crystal  case  theory  remark  solution energy (taking up hexagonal La2O3 and giving off monoclinic HfO2) [eV per La]
a free-standing (101) film of 6 cation layers cut from tetragonal (P42/nmc) HfO2  indexed on a 3.6 × 3.6 × 5.2 Å cell, 1×2 cell, bare, doped with 2 La for Hf and 1 O vacancy per 89 Å² cell, dopants in the middle layers  one-shot HSE06 on r2SCAN+rVV10 orbitals and geometries  not checked against measurements; the doped film is only metastable  -0.02